Computed values

r2SCAN+rVV10 gives the etch step (*O)HfF3 + H2O(g) → *OH + HfF3(OH)(g) (H2O breaking the last Hf-O back bond; once the site has reacted with 2 HF; Hf in place of the reacting Si atom; the site also has a dative bond to *OH) on hydroxylated (101) face of α-cristobalite (SiO₂) bearing 4.9 Q³ silanols per nm² (1.63 nm² cell) (remark: this method missed its lab check on barriers; a higher saddle may lie on the way; a lower path may exist; the products lie above the transition state; the reference surface relaxed to a lower form; the saddle covers only part of the step) an activation energy from the adsorbed state of 1.14 eV, a transition-state energy minus the sum of the isolated reactant energies of 0.22 eV and an overall activation barrier including desorption (largest uphill energy difference from any state to a later one) of 2.40 eV.